Simulation summary

According to RPBE on rescaled r2SCAN geometries, an added oxygen atom in amorphous Ti₄₂C₁₇N₄₁ (averaged over models, preferred site half filled, in equilibrium with ³O₂ as an ideal gas) (remark: not checked against measurements; a most stable site has a host atom moved to another place, and a lower one may have been missed; a cell of the glass isn't fully settled; a learned potential made the glass) has a log10 of the gas pressure in bar (25 °C) of -103.9, a log10 of the gas pressure in bar (100 °C) of -81.1 and a log10 of the gas pressure in bar (400 °C) of -40.9.

According to PBEsol on rescaled r2SCAN geometries, an added nitrogen atom in amorphous Ta₇₅Si₂₅ (for 50% equilibrium filling of the most stable site under ideal N₂ gas, averaged over the simulated samples) (remark: not checked against measurements; the glass itself settled at a site, which makes this unsure; a most stable site has a host atom moved to another place, and a lower one may have been missed; a learned potential made the glass) has a log10 of the gas pressure in bar (25 °C) of -98.8, a log10 of the gas pressure in bar (100 °C) of -77.1 and a log10 of the gas pressure in bar (400 °C) of -38.7.